non-crystalline HfO2 layer over a non-crystalline SiO2 underlayer, Hf atom (bonded to 1 H at 2.03 Å and 6 O at 2.05 to 2.19 Å; bonded to the added H; 3.5 Å into the amorphous HfO2 from the interface) at interstitial H (charge -1; 5.2 Å into the amorphous HfO2 from the interface) in a stack; r2SCAN ΔSCF on HSE06 geometries (remark: atoms' shifts narrowly missed their lab check; one small model of the interface; includes a wider rearrangement of the stack; the frozen core made Hf's shifts 21% too large in test molecules); core-level Hf 4f binding-energy shift (relative to the mean line inside the amorphous HfO2 without the defect): -0.40 eV
HfO2/nitrided SiO2/Si(001), Hf atom (bonded to 4 O at 1.95 to 2.16 Å and 1 N at 2.04 Å; 0.4 Å into the amorphous HfO2 from the SiO2/HfO2 interface nearest the channel's lower face) in a stack; PBEsol ΔSCF on HSE06 geometries (remark: atoms' shifts narrowly missed their lab check; one small model of the interface; a final state kept from drawing electrons into an empty level; the frozen core made Hf's shifts 21% too large in test molecules); core-level Hf 4f binding-energy shift (relative to the mean line inside the amorphous HfO2): -0.52 eV; initial-state part of the Hf 4f shift (relative to the mean line inside the amorphous HfO2): -0.76 eV; final-state (screening) part of the Hf 4f shift (relative to the mean line inside the amorphous HfO2): 0.24 eV